According to r2SCAN+rVV10, wz-GaN:Ca,Zr with 16.7% Ca and 16.7% Zr as percentages of all cation sites ((0001) film, equibiaxial strain -2%, one SQS realization, cell contents Ga₃₂Ca₈Zr₈N₄₈) has a mean Born effective charge of Ga (perpendicular to c) of 2.70 e, a mean Born effective charge of Ga (along c) of 2.81 e, a mean Born effective charge of Ca (perpendicular to c) of 2.23 e, a mean Born effective charge of Ca (along c) of 2.29 e, a mean Born effective charge of Zr (perpendicular to c) of 3.86 e and a mean Born effective charge of Zr (along c) of 4.03 e.